Q: What does PBE+D3(BJ) give for neutral Seᵢ in TaWSSe₃ [P3m1] (24-atom supercell)?
A: The maximum host-atom displacement is 1.223 Å.